Li2HgZrF8 (I-4)
functional: r²SCAN shifted to the HSE06 gap
n⊥c (λ = 589 nm): 1.58
RI at 589 nm (along c): 1.60

SrGaSbO (P63mc)
functional: r²SCAN shifted to the HSE06 gap
n⊥c (λ = 589 nm): 4.03
RI at 589 nm (along c): 2.52